Simulation summary

TiSiO4 [F-43m, no. 216] (external pressure of 2 GPa) was studied in r2SCAN (remark: doubtful), where its mh* (harmonic average over directions) equals 1.655 mₑ.

B3Sb2As [Imm2] (+0.75% biaxial strain in the (001) plane) was studied in TASK, where its mh* (harmonic average over directions) equals 0.178 mₑ.